Computed values

Q: What does r2SCAN give for Sc₈Te (P6̄2m)?
A: The density is 3.676 g cm⁻³, the average nearest-neighbor distance ⟨d_NN⟩ is 3.055 Å, the lattice parameter along the a axis is 8.473 Å, the length of lattice vector c is 3.540 Å and the average bond length from Sc to its 11 closest atoms is 3.267 Å.